DFT results

## TiHfCN (Pmm2), point defect Sn_Ti (next to 2 C and 4 N), 1 out of 8
HSE06 results
average DOS within approximately ±0.4 eV of the Fermi level: 0.206 states/eV per atom

## Ru2Cl5I (Amm2), Sn substituting for Ru, 1 in 8
HSE06 results
remark: doubtful: a missing or small moment may come from starting with too little spin, or none
average DOS within approximately ±0.4 eV of the Fermi level: 0.429 states/eV per atom

## Ag5Zn2Ga4 (P-1)
HISS results
average DOS within approximately ±0.4 eV of the Fermi level: 0.221 states/eV per atom

## Hf3S5Te (P3m1), Bi substituting for Te, 1 in 4
r2SCAN+D3(BJ) results
remark: doubtful
average DOS within approximately ±0.4 eV of the Fermi level: 0.215 states/eV per atom

## Hf3Zr2C2N3 (Cm), point defect V_Zr (q = 0) (next to 6 N), 30 atoms per supercell
PBEsol results
average DOS within approximately ±0.4 eV of the Fermi level: 0.200 states/eV per atom

## AgAl (P3m1), Zn substituting for Al (site 1 of 3), 16.7% Zn
LDA results
average DOS within approximately ±0.4 eV of the Fermi level: 0.305 states/eV per atom

## La3NPBi (P2_1/m)
PBEsol results
average DOS within approximately ±0.4 eV of the Fermi level: 0.180 states/eV per atom
G_Hill: 24.34 GPa
polycrystalline Young's modulus (Hill): 59.97 GPa
isotropic Poisson ratio (VRH): 0.232
polycrystalline longitudinal sound velocity: 3.345 km/s
transverse wave speed cT in a polycrystalline solid: 1.976 km/s

## MgMnHfSe4 (Imma)
BEEF-vdW results
remark: doubtful: the average over energy may be far from the value at the Fermi level itself, and can even change the other way
average DOS within approximately ±0.4 eV of the Fermi level: 0.160 states/eV per atom